formula  symmetry  system  method  remark  top zone-centre optical mode [1/cm]
orthorhombic In6P5As  C222, #21  -  r²SCAN  without LO-TO splitting  332
trigonal Cu2MgSrSi2  P-3m1, #164  -  HSE  without LO-TO splitting  296
rhombohedral LaPO3  R3m, #160  -  PET-OMAD-S (machine-learned potential)  without LO-TO splitting  875
orthorhombic CdPd  Pnma, #62  -  GGA-PBEsol  without LO-TO splitting  189
cubic AlCo7  Fm-3m, #225  +1.5% [001] uniaxial strain  r²SCAN  without LO-TO splitting  379
tetragonal NiPdCaP2  I-4m2, #119  +3.6% [001] uniaxial strain  GGA-PBEsol  without LO-TO splitting  371
BaSrHf2O6  R3  at 2.5 GPa  r²SCAN  without LO-TO splitting  688
orthorhombic MgPt2CaSr  Imm2, #44  -  PET-MAD-S 1.6 (machine-learned potential)  without LO-TO splitting  278
ScZrSnC  P-6m2  -  PET-OMAD-S (machine-learned potential)  without LO-TO splitting  504
orthorhombic NiMoZrSi3  Amm2, #38  -  r²SCAN  without LO-TO splitting  389
tetragonal Ir4TiMg3  P4/mmm, #123  -  SevenNet-0 (machine-learned potential)  without LO-TO splitting  337
rhombohedral GaYCO  R-3m, #166  -  GGA-PBEsol  without LO-TO splitting  650
cubic GaIr2Zn  Fm-3m, #225  -  AM05  without LO-TO splitting  228
rhombohedral Al3In4As2Sb5  R3m, #160  -  GGA-PBEsol  without LO-TO splitting  343
tetragonal BeMgSi2P4  I-4, #82  -  GGA-PBEsol  without LO-TO splitting  524
LiCu3TiTe4  P-43m  +3% biaxial strain in the (111) plane  r²SCAN  without LO-TO splitting  296